Calculated properties

[GGA-PBEsol] amorphous InGaZnO4 with 6.9 OH per nm², band of the O-H stretch of OH bonded to Ga (one mode per cell) at the reacting site before the step O-H* + O-ZnEt* → (O)2Zn* + C2H6 (earlier: ZnEt2 binds at O-H and loses Et as C2H6), 1.2 nm² cell (remark: not checked against measurements; one small patch, and a learned potential made the glass; rough, from few k-points): infrared intensity (per cell, summed over both in-plane directions) = 15 km/mol
[RPBE//rev-vdW-DF2] hydrogen transfer to the surface (SiH₃Cl* → SiH₂Cl* + H*) on Si-terminated NiSi₂(111) with an initial Si adatom density of 15.6 nm⁻², 1.15 nm² cell (remark: the reactant is unbound in this method, so this means little): activation barrier from the adsorbed reactant = 0.91 eV
[r2SCAN meta-GGA] beta-Si₃N₄ (space group P6₃/m, #176), O–P defect pair (Oᵢ–P_Si), net spin 0 μB at charge +1 and 1 μB at charge 0, in a metastable form at charge 0 (remark: the pair isn't bound at some charges; this method missed its lab check): transition level above valence band (+1/0) = 3.35 eV, transition level below conduction band (+1/0) = 1.64 eV
[HSE06 hybrid DFT] m-HfO₂, Lu–F defect pair (Lu_Hf–F_O), charge -1, spin 1/2, on the O site with 3 Hf at a mean 2.08 Å, about C1 symmetry, nucleus: F with 2 Hf at 2.16 to 2.22 Å, 1 Lu at 2.23 Å and 1 O at 2.48 Å, part of the defect, 2.16 Å from the atom with the most spin (remark: in a test radical the isotropic part was over 25% off the all-electron value): isotropic ¹⁹F hyperfine coupling a = 12.6 MHz, axial ¹⁹F hyperfine coupling b (A∥ = a + 2b) = 6.18 MHz
[CCSD(T)//ωB97X-D3(BJ)] gas-phase ion-pair formation e⁻ + Al(EtCp)Me2 → AlMe2⁺ + EtCp⁻ + e⁻ (remark: not checked against measurements): thermochemical threshold energy at 0 K = 7.85 eV
[r²SCAN+rVV10] single HfS₂ sheet placed on a single polar sheet of CuBiP₂S₆, √3×√3 on 1×1 cells, rotated by 30°, the polar layer strained to fit, the polar layer's dipole towards HfS2, which lies on its side with the Cu (remark: not checked against measurements): valence band maximum relative to the vacuum above (at 0.47 of the way from Γ to M in the supercell's folded zone) = -6.071 eV, share of the valence band maximum on layer 1 from the bottom = 99 %, share of the valence band maximum on layer 2 from the bottom = 1 %, conduction band minimum relative to the vacuum above (at M in the supercell's folded zone) = -5.124 eV, share of the conduction band minimum on layer 1 from the bottom = 1 %, share of the conduction band minimum on layer 2 from the bottom = 99 %
[LAK on r²SCAN geometries] amorphous phase of In-Ga-Zn-O with 1:4:1 cation stoichiometry, H atom (of a hydroxyl; nearest O at 1.014 and 1.55 Å; its O has Ga at 1.85 Å (which has 4 O), Ga at 2.10 Å (5 O), In at 2.37 Å (5 O)) at interstitial H (charge -1; as a hydroxyl; nearest metals Ga at 2.2 Å, Ga at 2.7 Å, Ga at 2.7 Å, Ga at 2.8 Å and In at 3.0 Å) (remark: such values missed their lab check, which had only other elements; a learned potential made the glass; metals trap two of the electrons, and in HSE06 such forms are almost never as stable as charge +1; includes a lasting rearrangement of the glass): quadrupole coupling C_Q of ²H = 0.164 MHz, field-gradient asymmetry η = 0.09
[optB88-vdW//rev-vdW-DF2] Ru(PhEt)(chd) adsorbed on Ru(10-15) precovered with 5.9 CO per nm², 1.69 nm² cell, PhEt: ethylbenzene, chd: 1,3-cyclohexadiene (remark: the same calculation in rev-vdW-DF2 missed its lab check on clean surfaces; a bond is so stretched that an adsorbate may be little more than its pieces; an adsorbate's ring lies on the surface, and has nearly left its metal; an adsorbed state may be short-lived): change in adsorption energy from the clean surface (positive if weaker) = 1.12 eV
[PBE0-D3(BJ) on r²SCAN+rVV10 geometries] amorphous WO3, one He atom (remark: not checked against measurements; a learned potential made the glass; its cells are open ones, with large voids; in some cells counted from a lower form of the glass): solution energy at the lowest site (from the free gas, negative if bound, median over 3 cells) = -0.04 eV
[B2GP-PLYP-D3(BJ)//ωB97X-D3(BJ)] gas-phase dissociative ionization e⁻ + Mg(iPr)2 → Mg(iPr) + iPr⁺ + 2 e⁻ (remark: not checked against measurements): thermochemical threshold energy at 0 K = 9.33 eV
[optB88-vdW//rev-vdW-DF2] the reaction Pt(Cp)* + O* → Pt(cyclo[CCHCHCHCH])* + OH* on Pt(111) (remark: the same calculation in rev-vdW-DF2 missed its lab check): activation barrier from the separately adsorbed reactants = 1.19 eV
[r2SCAN meta-GGA] rutile GeO2 (space group P42/mnm), Si on Ge's site next to a vacancy of O, in its lowest form at each charge (remark: not checked against measurements): relaxation volume (charge 0) = -0.7 Å³, slope of the formation energy with tensile biaxial strain in the (001) plane (charge 0) = -128 meV/%, slope of the formation energy with tensile strain under uniaxial stress along [100] (charge 0) = -34 meV/%
[r²SCAN+rVV10] SiO₂(101) surface (α-cristobalite) bearing 4.9 OH/nm² as single silanols, reaction O-Mn(iPr-amd)* + N2H4 → O-Mn(NHNH2)* + HiPr-amd (co-reactant's ligand exchange; following O-H* + Mn(iPr-amd)2 → O-Mn(iPr-amd)* + HiPr-amd; the grafted Mn is bonded to one O and one OH of the surface; iPr-amd = N,N'-diisopropylacetamidinato), 1.63 nm² cell (remark: this method missed its lab check on barriers; a barrierless path may exist; a lower path may exist): activation barrier (from the adsorbed state) = 0.70 eV, transition-state energy (relative to the separated reactants) = -0.48 eV, reverse barrier (from the adsorbed products) = 0.11 eV, overall barrier (largest rise from any state to a later one, desorption included) = 1.96 eV
[r²SCAN+rVV10] a shorted capacitor of wurtzite ZnO (0001) between CoAl(110) electrodes, 8 cation planes thick, CsCl-type CoAl strained to fit the film, single domain (remark: not checked against measurements; an interface reacted; carriers spilled into the film in r2SCAN+rVV10, so barriers and fields reflect a pinned band edge, not the interface): out-of-plane zero-field polarization of the structure in the film's middle (counted from the layered hexagonal structure) = 88.5 μC/cm², electric displacement field in the film's middle = 91.4 μC/cm²
[PBEsol ΔSCF on HSE06 geometries] nitrogen-containing SiO₂ on the ±(0001) surfaces of 4H-SiC, C atom (bonded to 1 H at 1.10 Å and 3 Si at 1.90 to 2.15 Å; 2.2 Å from the defect's centre; 0.9 Å into the amorphous SiO2 from the interface at the Si face (0001) of 4H-SiC) at an O vacancy (charge +1; spin moment 1 μB; 2.0 Å into the amorphous SiO2 from the interface at the Si face (0001) of 4H-SiC) in a stack (remark: atoms' shifts narrowly missed their lab check; one small model of the interface; atoms move off their sites; the carrier is trapped on other atoms nearby; includes this model's interface dipole): initial-state part of the C 1s shift (relative to the mean line inside the 4H-SiC without the defect) = 0.81 eV, final-state (screening) part of the C 1s shift (relative to the mean line inside the 4H-SiC without the defect) = -0.08 eV
[ωB97M-V//ωB97X-D3(BJ)] gas-phase dissociation Hf(NMe2)3(O2CH)⁻ → Hf(NMe2)2(O2CH) + NMe2⁻ (remark: not checked against measurements; the ion is at best metastable): dissociation energy at 0 K = 3.61 eV
[r²SCAN+rVV10//rev-vdW-DF2] reaction Hf(CH3)2Cp2(g) + SiH3CH3(g) → HfSi(s) + 2 CpH(g) + 1/2 C2H4(g) + 2 CH4(g) (remark: this method missed its lab check, putting depositions too far uphill): electronic reaction energy = 0.43 eV, reaction free energy with each gas at 1 bar (200 °C) = -1.03 eV, reaction free energy with each gas at 1 bar (300 °C) = -1.35 eV, reaction free energy with each gas at 1 bar (400 °C) = -1.66 eV
[r2SCAN meta-GGA] interstitial H near the interface of amorphous La2O3 on amorphous SiO2, 4.2 Å into the amorphous SiO2 from interface 1, bonded to 1 O at charge +1, bonded to 1 Si at charge -1 (remark: one site in one model; a metastable level in HSE06; its depth differs with its charge; the same calculation in HSE06 missed its lab check): transition level above valence band of amorphous La2O3 (0/-1) = 1.23 eV
[PBEsol ΔSCF on r²SCAN+rVV10 geometries] bare zinc-blende ZnS(110), surface S atom (bonded to 3 Zn, and to Mo of the adsorbate; 0.2 Å below the adsorbate-free surface's top heavy atom) beside intact adsorbed MoO2Cl2, coverage 0.82 per nm² (remark: its lab check passed, but had no case like this): core-level S 2p3/2 binding energy (from the vacuum level of the adsorbate-free surface, calibrated to one measured line) = 167.61 eV, core-level S 2p3/2 binding-energy shift (relative to the substrate's own line) = 0.44 eV
[ωB97M-V//ωB97X-D3(BJ)] gas-phase ion-pair formation e⁻ + SnCl3(hfac) → SnCl3⁺ + hfac⁻ + e⁻, hfac: hexafluoroacetylacetonato (remark: not checked against measurements): thermochemical threshold energy at 0 K = 7.70 eV
[DD-PBE0 on HSE06 geometries] monoclinic ZrO₂, Sc–C defect pair (Sc_Zr–C_O), charge +1, spin 1, on the O site with 3 Zr at a mean 2.09 Å, about C1 symmetry, nucleus: Zr with 6 O at 2.10 to 2.23 Å and 1 C at 2.37 Å, 2.37 Å from the atom with the most spin (remark: the isotropic part is numerically unsure by about 3 MHz; the isotropic part lacks core polarization): isotropic ⁹¹Zr hyperfine coupling a = -35.4 MHz
[rev-vdW-DF2] RuCl2(CO)3 adsorbed on Ru/Si-terminated CsCl-type RuSi(110) precovered with 6.2 CH3 per nm², 0.97 nm² cell (remark: the surface itself rearranges; the layer rearranges into a higher form than its reference, and a lower one may exist; an adsorbed state may be short-lived): shortest bond from adsorbate Ru to surface Si = 2.42 Å, shortest bond from adsorbate Ru to surface Ru = 2.85 Å, shortest bond from adsorbate C to surface Ru = 2.08 Å, shortest bond from adsorbate Cl to surface Si = 2.57 Å, shortest bond from adsorbate Cl to surface Ru = 2.57 Å, longest Ru-C bond length within the adsorbate = 2.02 Å
[r²SCAN+rVV10] a single Pt adatom on graphene under 1.5% of biaxial tension (remark: this method missed its lab check on metal adatoms): adsorption energy from the free atom (negative if bound) = -1.845 eV
[r²SCAN+rVV10] a Si dangling bond (backed by three N) near the interface of Si3N4 on the polar faces of Al0.25Ga0.75N, 1.0 Å into the amorphous Si3N4 from interface 2, the N face, (000-1), of Al0.25Ga0.75N against Si3N4, total charge 0, reaction: Si-H + NH3 → Si-NH2 + H2 (remark: one path at one site in one model; not checked against measurements): energy of the initial state relative to the neutral passivated site alone and NH3 in the gas = -0.05 eV, energy of the transition state relative to the neutral passivated site alone and NH3 in the gas = 1.92 eV, energy of the final state relative to the neutral passivated site alone and NH3 in the gas = 0.70 eV
[RPBE on rescaled r²SCAN geometries] Mo (space group Im-3m), Cl-O pair (Cl on Mo's site and interstitial O), 108-site supercell, 2.71 Å apart, sharing no host neighbours, O beside 5 Mo (remark: not checked against measurements; the interaction reaches far, so further shells and periodic images may matter): binding energy (positive if they attract) = 1.314 eV
[r²SCAN on HSE06 geometries] 3C-SiC, Ga at the Si position, 3C polytype, charge 0, spin 1/2, about C3v symmetry, nucleus: Si with 4 C at 1.87 to 1.89 Å, 4.9 Å from the atom with the most spin, mean of 3 alike: net spin on the atom (in its Voronoi cell) = 0.006 electrons
[GGA-PBEsol] Rh (space group Fm-3m), in tension along [221], other stresses relaxed (remark: the same calculation in r2SCAN missed its lab check; in r2SCAN an instability sets in before the peak): ideal tensile strength (first peak of the true stress) = 26.4 GPa
[PBEsol ΔSCF on HSE06 geometries] Si₃N₄/Si(111), N atom (bonded to 1 H at 1.01 Å and 2 Si at 1.69 to 1.73 Å; 3.2 Å from the defect's centre; 5.0 Å into the amorphous Si3N4 from the other interface) at an N vacancy (charge 0; spin moment 1 μB; 4.2 Å into the amorphous Si3N4 from the interface) in a stack (remark: atoms' shifts narrowly missed their lab check; one small model of the interface; atoms move off their sites): initial-state part of the N 1s shift (relative to the mean line inside the amorphous Si3N4 without the defect) = -0.17 eV, final-state (screening) part of the N 1s shift (relative to the mean line inside the amorphous Si3N4 without the defect) = 0.18 eV
[G0W0@ωB97X-D3(BJ)//ωB97X-D3(BJ)] gaseous N(OH), name: hydroxonitrogen (remark: not checked against measurements): binding energy of occupied level 7 (counted from the highest, with levels of like energy grouped) = 17.4 eV, binding energy of occupied level 8 (counted from the highest, with levels of like energy grouped) = 18.9 eV, binding energy of occupied level 9 (counted from the highest, with levels of like energy grouped) = 23.4 eV, binding energy of occupied level 10 (counted from the highest, with levels of like energy grouped) = 25.1 eV, binding energy of occupied level 11 (counted from the highest, with levels of like energy grouped) = 34.9 eV, binding energy of occupied level 12 (counted from the highest, with levels of like energy grouped) = 35.9 eV
[ωB97X-D3(BJ)] gas-phase abstraction TS connecting the reactants SiF₄ + GeH₃ to the products SiF₃ + GeH₃F, doublet path: magnitude of the imaginary frequency = 154 cm-1, Si-Ge distance (additional bond between the two reactants) = 2.78 Å, Si-Ge Mayer bond order (additional bond between the two reactants) = 0.43, total Hirshfeld charge on the first reactant's atoms = -0.26 e, net spin population on the first reactant's atoms = 0.74
[r²SCAN+rVV10//rev-vdW-DF2] the reaction SiHN(C(CH3)(NCH3))(CH3)* → Me-amd* + SiH* on Ni/Si-terminated NiSi(010) (axes b < a < c), Me-amd: N,N'-dimethylacetamidinate (remark: the same calculation in rev-vdW-DF2 missed its lab check): activation barrier from the adsorbed reactant = 0.51 eV
[r2SCAN meta-GGA] β-Ga₂O₃, Si in an interstitial position, charge +4 (remark: rough, as a distortion around the defect is nearly unstable): on-site force constant of Si (softest direction) = 38.8 eV/Å², on-site force constant of Si (intermediate direction) = 41.3 eV/Å², on-site force constant of Si (stiffest direction) = 48.2 eV/Å²